Simulation summary

HSE06 predicts that a neutral vacancy on the aluminum sublattice (V(Al)) (13-fold site) in CoAl₄ (space group No. 139) (25 atoms per supercell) has a density of states N(E) averaged over approximately EF ± 0.4 eV of 0.299 states/eV per atom.